compound  symmetry  system  theory  remark  result
Cd₃S₂Se  Immm  -  DFT (LDA)  -  N(E) within ~0.2 eV of E_F 0.201 states/eV per atom
Sr₂Au₃Ge  R3̄m  +1.5% biaxial strain parallel to (0001), zero out-of-plane strain  DFT-r2SCAN  without LO-TO splitting  ω_max(Γ) 134 cm⁻¹
RbFeF₆  R3̄m  same cell size and shape as RbRuF₆  SCAN  -  total magnetic moment per atom 0.38 Bohr magnetons per atom
NaAg2ScCl6  R-3  +1% uniaxial strain along [1-100]  DFT-PBEsol  -  strain energy per atom 0.189 meV per atom; applied uniaxial stress (σ > 0 for tension) 0.260 GPa
ordered IrIn₀.₅Ga₀.₅  P4/mmm  -  MS2  doubtful: it includes the strain energy of another functional's geometry  formation energy -0.27 eV per atom
ZrRu₂Si  Fm3̄m  external pressure of 6 GPa  LC-ωPBE  -  calculated smallest valence-to-conduction band gap at the same k-point 5.250 eV
ordered Sn₀.₁Si₀.₄Ge₀.₅  Imm2  -  HISS  -  cell volume per atom 22.3 A^3/atom
Li2RuZnC6N6  Fm-3m  -  DFT-HSE06  -  cell volume per atom 18.5 A^3/atom